r2SCAN run on (101̄0)-oriented TiNb₂Ru₃ surface (space group P3̄m1), t_film = 15.2 Å finished: calculated E_g = 0.00 eV
HISS run on Au7In6Sb2 (space group P-3m1), (0001) surface, 18.7 Å film finished: calculated E_g = 0.00 eV
HISS run on BaPtZn₃ (space group Cmc2₁) finished: calculated E_g = 0.00 eV
HISS run on LaSbO4 (space group C2/c) finished: calculated E_g = 5.19 eV
TASK run on (101̄0)-oriented Hf₆GaBi₂ surface (space group P6̄2m), t_film = 19.7 Å finished: calculated E_g = 0.00 eV
PBEsol0 run on ordered RbAl₀.₅In₀.₅BiH (space group Pm) finished: calculated E_g = 1.17 eV
r2SCAN run on KIn₂F₇ (space group Cmmm) finished: calculated E_g = 4.75 eV
HSE06 run on InTaO₄ (indium tantalate) (space group C2) finished: calculated E_g = 4.88 eV
HISS run on (001)-oriented CsBeF₃ surface (space group P2₁2₁2₁), t_film = 6.5 Å finished: calculated E_g = 9.02 eV
LDA run on D022 TaNi3 (space group I4/mmm), (100) surface, 5.4 Å film finished: calculated E_g = 0.00 eV
HSE12 run on (110)-oriented LaCoPdP₂ surface (space group P4/nmm), t_film = 6.2 Å finished: calculated E_g = 0.00 eV
PBEsol run on BaCuSi (space group P2₁3) finished: calculated E_g = 0.00 eV